Simulation summary

formula, case, method, "⟨ε^S⟩, static relative permittivity", "κ along the long axis a (static, fixed strain)", "κ along b (static, fixed strain)", static dielectric constant along the polar c axis at fixed strain
"La,Al-codoped polar orthorhombic (Pca2_1) HfO2 with La on 3.12% and Al on 3.12% of the cation sites and compensating vacancies on 1.56% of the O sites", "unstressed, disorder represented by a single Hf30LaAlO63 quasirandom cell", r²SCAN+rVV10, 21.3, 19.5, 21.9, 22.5